Simulation summary

Formula; Method; Remark; Result; expt.
Pnma LaGaO3(001) on F-43m GaSb(110); r2SCAN+rVV10 with HSE06 band edges; -; "valence-band edge of LaGaO3 above that of GaSb -3.71 eV; conduction-band edge of LaGaO3 above that of GaSb 1.18 eV"; -
I41/a SrZnF4(101) on P2/c ScNbO4(010); r2SCAN+rVV10; -; "separation work 1.27 J/m2; smallest cross-interface atomic separation 1.97 angstrom; interfacial dipole 0.62 eV"; -
SrTa4O11(10-12) with a Ru(10-11) overlayer; r2SCAN+rVV10 with HSE06 band edges; this method failed a lab check: a barrier's change between two metals on one substrate; "n-type SBH 1.59 eV; p-type SBH 3.32 eV"; -
junction between KTaO3 and BiAlO3, strained to Ba0.5Pb0.5GeO3 (001); a dielectric-dependent hybrid+SOC; this method failed a lab check: barrier for electrons; conduction-band edge of BiAlO3 above that of KTaO3 -0.484 eV; -
Pt3Ge2(100) deposited on ThSe2(001); r2SCAN+rVV10; this method failed a lab check: work of separation; separation work 1.74 J/m2; -
Ir(111) on CaWO4(112) (scheelite structure); r2SCAN+rVV10 with HSE06 band edges; -; n-type SBH 1.99 eV; -
NiGe(011) deposited on MgGeN2(100); r2SCAN+rVV10; this method failed a lab check: work of separation; separation work 2.31 J/m2; -
Ti(0001) on C(111) (diamond structure); r2SCAN+rVV10; this method failed its lab check; "ideal work of separation (W_sep) 3.53 J/m2; work of adhesion (limited to the metal's work of cohesion) 3.53 J/m2; equilibrium wetting angle θeq 62 deg"; Ti on C (graphite): work of adhesion 2.92 J/m² (2073 K, liquid metal, contact angle)